hexagonal boron nitride, boron antisite on the nitrogen site (BN), at the measured lattice, charge +1, spin 1/2, about C1 symmetry, nucleus: B with 3 B at 1.69 to 1.83 Å and 1 N at 1.77 Å, part of the defect and with the most spin | PBEsol on HSE06 geometries (remark: the state is in doubt) | a_iso(¹¹B): 14.0 MHz | dipolar hyperfine coupling T of ¹¹B (A∥ = a_iso + 2T): 30.2 MHz | CQ(¹¹B): -3.27 MHz | net spin within the atom's Voronoi cell: 0.359 electrons